{"formula": "CaPdAl", "sg": "P4/nmm", "xc": "DFT-HSE06", "ΔH_f [eV atom⁻¹]": -0.8}
{"formula": "cubic SrLaAuIn", "sg": "F-43m, #216", "xc": "DFT-r2SCAN", "ΔH_f [eV atom⁻¹]": -0.7}
{"formula": "Li2Hg2PSb", "sg": "R3m", "xc": "DFT-r2SCAN", "ΔH_f [eV atom⁻¹]": -0.3}
{"formula": "orthorhombic ScPdZn", "sg": "Cmcm, #63", "xc": "DFT-r2SCAN", "ΔH_f [eV atom⁻¹]": -0.8}
{"formula": "orthorhombic ordered Sr0.5Ca0.5HfO3", "sg": "Imm2, #44", "xc": "DFT-r2SCAN", "remark": "doubtful: two programs disagree under PBEsol", "ΔH_f [eV atom⁻¹]": -3.6}
{"formula": "Ga2SSe2", "sg": "I41md", "xc": "SevenNet-l3i5 (machine-learned potential)", "ΔH_f [eV atom⁻¹]": -0.6}
{"formula": "Na3AsSe4", "sg": "I-43m", "xc": "DFT-PBEsol", "ΔH_f [eV atom⁻¹]": -0.7}
{"formula": "Ag2CdGeSe2S2", "sg": "C2", "xc": "r2SCAN+D3(BJ)", "remark": "doubtful: it includes the strain energy of another functional's geometry", "ΔH_f [eV atom⁻¹]": -0.4}
{"formula": "Cs2Na2TiTe4", "sg": "C222", "xc": "DFT (LDA)", "ΔH_f [eV atom⁻¹]": -0.9}
{"formula": "tetragonal NaGaGeS4", "sg": "I-4, #82", "xc": "PET-OMAD-S (machine-learned potential)", "ΔH_f [eV atom⁻¹]": -0.7}
{"formula": "Hf2TaMo3", "sg": "P4mm", "xc": "DFT-HSE06", "ΔH_f [eV atom⁻¹]": 0.0}
{"formula": "cubic ordered PtSi1.25Ge0.75", "sg": "P-43m, #215", "xc": "SevenNet-l3i5 (machine-learned potential)", "ΔH_f [eV atom⁻¹]": -0.4}